[DFT-HSE06] ordered PtBr0.5Cl1.5 in Cmc21: formation energy from the elements = -0.53 eV/atom
[DFT-r2SCAN] Co15Ru15In2Al28 in P4/mmm: formation energy from the elements = -0.59 eV/atom